Compound	Space group	Case	Functional	Remark	Result
ordered SrZr₀.₅Ti₀.₅O₃	I4/m	-	LDA+U	-	theoretical band gap 2.94 eV
MoSSe	P-6m2	-1% uniaxial strain along [0001]	PBE+D3(BJ)	-	lowest optical phonon at the zone centre (negative if imaginary) 36.39 cm⁻¹
Mn₄BaO₈	R3̄m	-	MS2	-	density of states within about 0.4 eV of the Fermi level 0.182 states/eV per atom; spin polarisation near the Fermi level -100 %; largest spin moment on one atom 2.286 μB
rutile-type IrO₂	-	-3% uniaxial strain along [110], other dimensions held	PBEsol	-	density of states within about 0.2 eV of the Fermi level 0.451 states/eV per atom; energy relative to the unstrained cell 17.49 meV/atom; uniaxial stress, positive in tension -18.45 GPa
HgZn2SeTe2	P3m1	-3.6% biaxial strain in the (0001) plane	r2SCAN	-	volume 27.3 Å³ per atom
In2GaAlP4	Fmm2	-	PBE	-	density 3.984 g/cm³; mean distance to the nearest neighbour 2.431 Å; lattice constant a 8.091 Å; lattice constant b 16.22 Å; lattice constant c 11.44 Å
half-Heusler FeTaSb	-	-	r2SCAN	-	bulk modulus 188 GPa
Pd₃Co₅Fe₈	Cmm2	-3% biaxial strain in the (001) plane	PBE	-	lattice constant a 5.357 Å; lattice constant b 8.158 Å; lattice constant c 8.870 Å; density 9.087 g/cm³; mean distance to the nearest neighbour 2.440 Å; shortest distance from Fe to its first shell of neighbours 2.398 Å
ordered MoS₀.₂₅SeTe₀.₇₅	P3m1	+1% biaxial strain in the (0001) plane	r2SCAN+rVV10	without LO-TO splitting	highest zone-center phonon 404 cm⁻¹
TaMnFe4	P-6m2	-	r2SCAN	-	magnetic moment 1.92 μB per atom
AgMo	Cmmm	-1.6% biaxial strain in the (001) plane	PBEsol	-	density of states within about 0.2 eV of the Fermi level 0.626 states/eV per atom; mean Fermi velocity 6.025 10⁵ m/s; energy relative to the unstrained cell 11.33 meV/atom; mean in-plane stress, positive in tension -7.346 GPa
LuSi₂TaO₈	I4̄m2	-	PBEsol	-	electron effective mass 1.81 electron masses
Au2In3Sb	R3m	-	PBEsol	-	density of states within about 0.2 eV of the Fermi level 0.370 states/eV per atom
TaK₂SbO₆	P4/mmm	-	MACE-MPA-0 (machine-learned potential)	-	lowest optical phonon at the zone centre (negative if imaginary) 53.53 cm⁻¹
InB5P2Sb4	P3m1	on the lattice of InB5As2Sb4	r2SCAN	-	theoretical band gap 0.00 eV
Si4C3Ge	Pm	-2% biaxial strain in the (001) plane	r2SCAN+D3(BJ)-ATM	-	density of states within about 0.2 eV of the Fermi level 0.109 states/eV per atom